Calculated properties

| compound | system | method | remark | result |
|---|---|---|---|---|
| outward diffusion of H at the Mo(100) surface | 1.3 H atoms/nm², from its most stable site up to 2.15 Å deep to that on the surface, no tunneling | RPBE + harmonic transition-state theory on rescaled rev-vdW-DF2 geometries and vibrations | the same calculation in rev-vdW-DF2 missed its lab check; rough, as the saddle is mainly a motion of other atoms | log10 of the rate coefficient in 1/s at 200 °C 12.6; log10 of the rate coefficient in 1/s at 300 °C 12.7; log10 of the rate coefficient in 1/s at 400 °C 12.8 |
| oxygen outdiffusion at the copper (111) surface | least tightly bound of 3 adsorbed O per cell (5.9 per nm²), returning to its most stable surface site from its most stable site up to 2.15 Å below, with the others kept on the surface | BEEF-vdW + harmonic transition-state theory on rescaled rev-vdW-DF2 geometries and vibrations | not checked against measurements; a host atom moved far off its site; rough, as the saddle is mainly a motion of other atoms; the saddle leads to a state with another adatom moved | log10 of the rate coefficient in 1/s at 200 °C 9.7; log10 of the rate coefficient in 1/s at 300 °C 10.3; log10 of the rate coefficient in 1/s at 400 °C 10.7 |
| O in-diffusion at the Si-terminated (021) surface of C49-TiSi2 | axes a < c < b, the most weakly bound atom of an adsorbed layer of 4.9 O atoms/nm² (4 per cell), with the others left on the surface, from its most stable site up to 2.37 Å deep to that 2.37 to 4.73 Å deep | RPBE + harmonic transition-state theory on rescaled rev-vdW-DF2 geometries and vibrations | not checked against measurements; the real surface would probably be partly covered by its own adatoms | log10 of the rate coefficient in 1/s at 200 °C -6.0; log10 of the rate coefficient in 1/s at 300 °C -2.8; log10 of the rate coefficient in 1/s at 400 °C -0.4 |
| S diffusion into the Al-terminated Al3Ti(110) surface | S at 1.4 atoms/nm², initial state the most stable surface site, final state the most stable site 2.15–5 Å beneath the surface | BEEF-vdW + harmonic transition-state theory on rescaled rev-vdW-DF2 geometries and vibrations | not checked against measurements; the saddle leads to a state with a displaced host atom | log10 of the rate coefficient in 1/s at 200 °C -40.6; log10 of the rate coefficient in 1/s at 300 °C -31.3; log10 of the rate coefficient in 1/s at 400 °C -24.8 |
| S penetration into Ti5Si3(0001) (Si/Ti termination) | S coverage 2.1 atoms/nm², from the most stable surface site to the most stable subsurface site up to 2.15 Å deep | RPBE + harmonic transition-state theory on rescaled rev-vdW-DF2 geometries and vibrations | not checked against measurements | log10 of the rate coefficient in 1/s at 200 °C -19.5; log10 of the rate coefficient in 1/s at 300 °C -13.9; log10 of the rate coefficient in 1/s at 400 °C -10.0 |
| hydrogen outdiffusion at the palladium (111) surface | 10.1 H atoms per nm² adsorbed (6 per cell), weakest-bound atom only, from its most stable site no deeper than 2.15 Å to the most stable adsorption site, remaining H left on the surface, over-the-barrier only | r2SCAN+rVV10 + harmonic transition-state theory on rescaled rev-vdW-DF2 geometries and vibrations | not checked against measurements | log10 of the rate coefficient in 1/s at 200 °C 11.7; log10 of the rate coefficient in 1/s at 300 °C 11.8; log10 of the rate coefficient in 1/s at 400 °C 12.0 |
| Si4O5N2 glass | reaction Si-O + HCl → Si-Cl + H-O of one molecule with one Si-O bond, attack at the Si of one SiO3N1 unit, 1.63 Å bond picked for low saddle-point energy, leaving O shared by 2 Si with a bridging angle of 131° | transition-state theory on r2SCAN+rVV10 | not checked against measurements; a learned potential made the glass; may be several orders of magnitude too high; rough, as the saddle's unstable mode wasn't resolved; the attacked bond doesn't fully break; no tunnelling or back reaction | log₁₀ k (k in s⁻¹, from the reactant complex, 25 °C) -4.2; log10(r/s⁻¹) for the per-bond rate r at 25 °C and an equilibrium gas pressure of 1 bar -4.4 |